Calculated properties

reaction Me-amd* → CH3NC(CH3)NCH2* + H* on Al/Ir-terminated IrAl(110), Me-amd: N,N'-dimethylacetamidinate | r2SCAN+rVV10//rev-vdW-DF2 (remark: not checked against measurements) | energy of reaction with all species adsorbed separately: -0.45 eV
bare W(110) slab, reaction Mo(C6H6)2 → Mo(C6H6)* + C6H6*, simulation cell cross-section 1.13 nm² | RPBE//r2SCAN+rVV10 (remark: not checked against measurements; a structure isn't fully relaxed) | ΔEr for forming the adsorbed products from the non-interacting reactants: -2.50 eV
amorphous SiO2 with 4.1 F per nm², reaction F* + RuO4 → RuO4F* (bound by one of its O in the place of that F), 1.45 nm² cell | rev-vdW-DF2//r2SCAN+rVV10 (remark: not checked against measurements; one patch of a glass that a learned potential made; the product is barely a minimum; the slab has a lower form) | ΔEr for forming the adsorbed products from the non-interacting reactants: 1.12 eV
Ru(0001) surface covered by disordered RuO2 with 3.8 OH/nm² (Ru native-oxide model), reaction MoCl5 → MoCl4* + Cl* at a full inhibitor layer of (dimethylamino)trimethylsilane (bound by SiMe3(NMe2) + H* → SiC3H9* + C2H7N; 2.5 per nm²), simulation cell cross-section 1.57 nm² | rev-vdW-DF2//r2SCAN+rVV10 (remark: not checked against measurements; its electronic state is in doubt; one patch of a glass that a learned potential made) | ΔEr for forming the adsorbed products from the non-interacting reactants: -0.13 eV
CCHCHC* → CHCHC* + C* reaction on aluminum-terminated θ-CuAl2(001) | optB88-vdW//rev-vdW-DF2 (remark: not checked against measurements) | energy of reaction with all species adsorbed separately: 0.15 eV
reaction MoCp2* + O* → Mo(Cp)* + cyclo[CH(O)CHCHCHCH]* on Mo(111) | RPBE//rev-vdW-DF2 (remark: this method puts whole depositions too far uphill) | energy of reaction with all species adsorbed separately: 0.14 eV
*AlBrI2 → *AlI2 + *Br on Al3Ti(110) (Al-terminated) | r2SCAN+rVV10//rev-vdW-DF2 (remark: this method puts whole depositions too far uphill) | energy of reaction with all species adsorbed separately: 0.03 eV
SiHN(CH3)2* → N(CH3)2* + SiH* on Si-terminated IrSi(011) (b < a < c) | rev-vdW-DF2 (remark: not checked against measurements) | energy of reaction with all species adsorbed separately: 0.67 eV
the reaction Mo(N(CH3)2)2(NH3)* → Mo(HN(CH3)2)(N(CH3)2)(NH2)* on Mo/N-terminated β-Mo2N(001) | optB88-vdW//rev-vdW-DF2 (remark: this method puts whole depositions too far uphill) | energy of reaction with all species adsorbed separately: -0.06 eV
Al2SiO5 glass, reaction Si-O + HF → Si-F + H-O of one molecule with one Si-O bond, a single typical 1.63 Å bond between the attacked Si (bound to 4 O) and the leaving O (bound to 2 Si, bond angle 170°) | r2SCAN+rVV10 (remark: this method missed its lab check on reaction energies; a learned potential made the glass; other bonds change too; the search is unsure in glasses with a metal) | reaction energy ΔE referenced to the isolated molecule and the bare glass, negative if favorable: -0.13 eV
reaction Al(C2H5)(Cp)* → Al(Cp)* + C2H5* on Al-terminated γ-TiAl(110) | RPBE//rev-vdW-DF2 (remark: this method puts whole depositions too far uphill) | energy of reaction with all species adsorbed separately: -0.32 eV
amorphous Al2O3 with 7.2 OH/nm², reaction O-H* + AlMe2(OiPr) → O-AlMe(OiPr)* + CH4 (AlMe2(OiPr) = isopropoxodimethylaluminium), simulation cell cross-section 1.11 nm² | ωB97M-V//r2SCAN+rVV10 (remark: not checked against measurements; one patch of a glass that a learned potential made; the slab has a lower form) | ΔEr for forming the adsorbed products from the non-interacting reactants: -3.40 eV | E(separated products) − E(separated reactants): -3.25 eV | desorption energy of the gaseous by-product: 0.14 eV
reaction Al(Cp)* → Al* + (Cp)* on Al/Ni-terminated NiAl(110) | optB88-vdW//rev-vdW-DF2 (remark: this method puts whole depositions too far uphill) | energy of reaction with all species adsorbed separately: 1.30 eV
H2O(a) + O(a) → 2 OH(a) step on the CoSi(100) slab with both Co and Si in the terminating layer | rev-vdW-DF2 (remark: not checked against measurements) | energy of reaction with all species adsorbed separately: -0.58 eV
the reaction Al(CH3)2* + RhCl(CO)2* → Al(CH3)2Cl* + Rh(CO)2* on Al/Rh-terminated RhAl(110) | rev-vdW-DF2 (remark: this method puts whole depositions too far uphill) | energy of reaction with all species adsorbed separately: -0.81 eV
the reaction CHCHCC* → CHCC* + CH* on Cu(111) | RPBE//rev-vdW-DF2 (remark: not checked against measurements) | energy of reaction with all species adsorbed separately: 1.65 eV
Ti(NH)I* → TiI* + NH* on N/Ti-terminated TiN(100) | optB88-vdW//rev-vdW-DF2 (remark: this method puts whole depositions too far uphill) | energy of reaction with all species adsorbed separately: 2.35 eV
bond-breaking step that turns adsorbed TiI3 into adsorbed TiI2 plus iodine adatom on Si/Ti-terminated Ti5Si3(0001) | r2SCAN+rVV10//rev-vdW-DF2 (remark: this method puts whole depositions too far uphill; run without spin, with rev-vdW-DF2's change with spin added; the program warned about an electronic state) | energy of reaction with all species adsorbed separately: -0.59 eV
the reaction Ru(C6H6)* → Ru(cyclo[CCHCHCHCHCH])* + H* on Al-terminated RuAl(100) | RPBE//rev-vdW-DF2 (remark: this method puts whole depositions too far uphill) | energy of reaction with all species adsorbed separately: 1.08 eV
*NbH3 → *NbH2 + *H on NbSi2(10-12) (Si-terminated) | r2SCAN+rVV10//rev-vdW-DF2 (remark: this method puts whole depositions too far uphill; the surface itself rearranges) | energy of reaction with all species adsorbed separately: -0.39 eV
amorphous Si:H at 10 at.% H concentration (cell composition H12Si108), reaction Si-H + HF → Si-F + H2 of one molecule with one Si-H bond, at one 1.49 Å bond picked as typical, with the attacked Si bonded to 2 H and 2 Si, and the leaving H to 1 Si | rev-vdW-DF2 on r2SCAN+rVV10 geometries (remark: the same calculation in r2SCAN+rVV10 missed its lab check on reaction energies; a learned potential made the glass; some cells of the glass have a lower form) | energy change on reaction (starting from the free gas and the empty glass, by-product lost to the gas phase, negative if energetically favoured): -0.91 eV
elementary step SiF2I2* + * → SiFI2* + F* on C54-TiSi2(111) with Si termination | rev-vdW-DF2 (remark: not checked against measurements) | energy of reaction with all species adsorbed separately: -0.59 eV
m-ZrO2(-111) hydroxylated with 4.5 bridging OH nm⁻², reaction [C6H5N]H* + Hf(NMe2)4 → [C6H5N]Hf(NMe2)3* + HNMe2 (Hf(NMe2)4 = tetrakis(dimethylamido)hafnium) at a full inhibitor layer of aniline (bound by aniline + OH* → C6H6N* + H2O; 2.3 per nm²), less one molecule per cell,, simulation cell cross-section 1.33 nm² | ωB97M-V//r2SCAN+rVV10 (remark: not checked against measurements) | ΔEr for forming the adsorbed products from the non-interacting reactants: -2.71 eV | E(separated products) − E(separated reactants): -3.06 eV
CH3CHO(ads) → CH3CO(ads) + H(ads) on the Ru(0001) surface | optB88-vdW//rev-vdW-DF2 (remark: not checked against measurements) | energy of reaction with all species adsorbed separately: -0.51 eV
SiCl3CH3_ad → SiCl2CH3_ad + Cl_ad on RhSi(011) (MnP-type, Si-terminated, axes b < a < c) | RPBE//rev-vdW-DF2 (remark: not checked against measurements) | energy of reaction with all species adsorbed separately: -0.76 eV
amorphous HfO2, reaction Hf-O + HBr → Hf-Br + H-O of one molecule with one Hf-O bond, at one 2.21 Å bond picked as typical, with the attacked Hf bonded to 6 O, and the leaving O to 4 Hf at angles of 92°, 97° and 121° to the bond | r2SCAN+rVV10 (remark: this method missed its lab check on reaction energies; a learned potential made the glass; other bonds change too; the search is unsure in glasses with a metal; the molecule falls apart with no barrier; includes a lasting rearrangement of the glass) | reaction energy ΔE referenced to the isolated molecule and the bare glass, negative if favorable: 1.47 eV
the reaction Ni(acac)* → Ni* + acac* on Ni/Si-terminated NiSi(111), acac: acetylacetonate | r2SCAN+rVV10//rev-vdW-DF2 (remark: this method puts whole depositions too far uphill) | energy of reaction with all species adsorbed separately: -0.41 eV
bare Pt(111) slab, reaction HfCl4 → HfCl3* + Cl*, simulation cell cross-section 1.07 nm² | rev-vdW-DF2//r2SCAN+rVV10 (remark: not checked against measurements; its electronic state is in doubt) | ΔEr for forming the adsorbed products from the non-interacting reactants: -1.45 eV
otherwise clean Si(001)-2×1 with an in-plane strain of +3.0%, reaction H* + H* → H2(g) (recombinative desorption) at the two atoms of one dimer (Si-H and Si-H), periodic surface cell, 2.51 nm² | r2SCAN+rVV10 (remark: not checked against measurements) | E_rxn to fully separated products: 2.17 eV | pre-desorption reaction energy (to adsorbed products): 2.12 eV | desorption energy of the gaseous product: 0.05 eV
Ta(NH2)Cl* → Ta(NH)Cl* + H* on the N-terminated ε-TaN(10-11) surface | RPBE//rev-vdW-DF2 (remark: this method puts whole depositions too far uphill) | energy of reaction with all species adsorbed separately: -0.97 eV
amorphous Si3N4 with 4.3 NH2 and 4.3 NH per nm², reaction [C2H3O2]* + Hf(OtBu)4 → OtBu* + [C2H3O2]Hf(OtBu)3 (Hf(OtBu)4 = tetrakis(tert-butoxo)hafnium) at a full inhibitor layer of acetic acid (bound by AcOH + NH2* → C2H3O2* + NH3; 4.3 per nm²), 1.16 nm² cell | HSE06-D3(BJ)//r2SCAN+rVV10 (remark: not checked against measurements; its edge-sharing tetrahedra may be unusually reactive; one patch of a glass that a learned potential made; the slab has a lower form) | ΔEr for forming the adsorbed products from the non-interacting reactants: -0.62 eV | E(separated products) − E(separated reactants): 0.06 eV
bond-breaking step that turns adsorbed Al(C2H5)3Cl into adsorbed Al(C2H5)3 plus chlorine adatom on Al/Sc-terminated Al3Sc(111) | rev-vdW-DF2 (remark: this method puts whole depositions too far uphill) | energy of reaction with all species adsorbed separately: -0.47 eV